Calculated properties

single Pt adatom on a free-standing pristine GaS monolayer by RPBE on r²SCAN+rVV10 geometries (remark: the same calculation in r2SCAN+rVV10 missed its lab check) => E$_{ads}$ at the most favorable site, referenced to the isolated atom, positive for binding 4.21 eV, transition-state energy relative to the isolated atom, for passage through the sheet -1.60 eV
one Co atom on a free-standing 1H-WS$_{2}$ sheet with an isolated W vacancy by rev-vdW-DF2 on r²SCAN+rVV10 geometries (remark: the same calculation in r2SCAN+rVV10 missed its lab check) => E$_{ads}$ at the most favorable site, referenced to the isolated atom, positive for binding 7.79 eV, energy relative to an adatom on the pristine sheet at its deepest site -5.28 eV
one Hf atom on suspended single-layer 1T-SnS$_{2}$ with a closest-spaced pair of V_S, one per face by HSE06+rVV10 on r²SCAN+rVV10 geometries (remark: the same calculation in r2SCAN+rVV10 missed its lab check; a lower state that displaces an atom of the sheet isn't counted) => E$_{ads}$ at the most favorable site, referenced to the isolated atom, positive for binding 7.94 eV, energy relative to an adatom on the pristine sheet at its deepest site -1.59 eV
one Ga atom on a freestanding ML h-BN membrane with a single B-site vacancy (V_B) by HSE06+rVV10 on r²SCAN+rVV10 geometries (remark: the same calculation in r2SCAN+rVV10 missed its lab check) => E$_{ads}$ at the most favorable site, referenced to the isolated atom, positive for binding 9.09 eV, transition-state energy relative to the isolated atom, for passage through the sheet -8.70 eV, energy relative to an adatom on the pristine sheet at its deepest site -8.78 eV, energy relative to an adatom on the pristine sheet at the transition state for passing through -8.40 eV
Ti adatom on a free-standing 1H-WS$_{2}$ monolayer with two neighbouring V_S2 column vacancies, top and bottom S missing in each by HSE06+rVV10 on r²SCAN+rVV10 geometries (remark: the same calculation in r2SCAN+rVV10 missed its lab check) => E$_{ads}$ at the most favorable site, referenced to the isolated atom, positive for binding 5.04 eV, transition-state energy relative to the isolated atom, for passage through the sheet -2.09 eV, energy relative to an adatom on the pristine sheet at its deepest site -3.39 eV, energy relative to an adatom on the pristine sheet at the transition state for passing through -0.44 eV
single In atom on free-standing monolayer 1H-TaS$_{2}$ with one S of the top layer substituted by O by rev-vdW-DF2 (remark: the same calculation in r2SCAN+rVV10 missed its lab check) => E$_{ads}$ at the most favorable site, referenced to the isolated atom, positive for binding 3.26 eV, transition-state energy relative to the isolated atom, for passage through the sheet 1.97 eV, most favourable site energy per In atom relative to bulk In -0.83 eV, transition-state energy for passing through the sheet, relative to bulk In 4.39 eV, energy relative to an adatom on the pristine sheet at its deepest site -0.07 eV, energy relative to an adatom on the pristine sheet at the transition state for passing through 5.15 eV
single Mn adatom on a free-standing pristine GaS monolayer by HSE06+rVV10 on r²SCAN+rVV10 geometries (remark: the same calculation in r2SCAN+rVV10 missed its lab check) => E$_{ads}$ at the most favorable site, referenced to the isolated atom, positive for binding 0.22 eV, transition-state energy relative to the isolated atom, for passage through the sheet 1.11 eV
one Al atom on free-standing graphene with a 21.8° tilt boundary of pentagons and heptagons by RPBE on r²SCAN+rVV10 geometries (remark: the same calculation in r2SCAN+rVV10 missed its lab check) => E$_{ads}$ at the most favorable site, referenced to the isolated atom, positive for binding 1.39 eV, transition-state energy relative to the isolated atom, for passage through the sheet 3.76 eV, energy relative to an adatom on the pristine sheet at its deepest site -0.74 eV, energy relative to an adatom on the pristine sheet at the transition state for passing through 4.41 eV